First-principles data

compound; system; theory; remark; result
am-InGaZnO₄; "O atom (neighbours Zn at 1.95 Å (which has 4 O), Zn at 1.98 Å (3 O), In at 2.08 Å (5 O), Zn at 2.23 Å (5 O); 2.74 Å from the defect) at an O vacancy holding one H (charge -1; as H on metal; the missing O was bonded to 2 In, 1 Ga and 1 Zn; nearest metals In at 1.6 Å, In at 2.0 Å, Zn at 2.2 Å, Ga at 3.3 Å and Ga at 3.4 Å)"; LAK ΔSCF on r²SCAN geometries; "not checked against measurements; a learned potential made the glass; metals trap two of the electrons, and in HSE06 such forms are almost never as stable as charge +1; without the cell's charged background, about 0.2 eV higher per unit of positive charge"; O 1s chemical shift in binding energy, referenced to the average of all O sites in the defect-free film -0.35 eV
low-cristobalite SiO₂ (101) facet terminated by single silanols at 4.9/nm²; "O atom (in C5H13OSi; bonded to C and Si; accepting 2 H bonds from O) of the adsorbed product of the step O-SiMe2(NMe2)* + iPrOH → O-SiMe2(OiPr)* + HNMe2 (earlier: SiMe2(NMe2)2 binds at O-H and loses NMe2 as HNMe2), coverage 0.61 per nm²"; HSE06 ΔSCF on r²SCAN+rVV10 geometries; "not checked against measurements; the product may have lower forms"; core-level O 1s binding-energy shift (relative to O bonded to H and C in gaseous iPrOH) -0.42 eV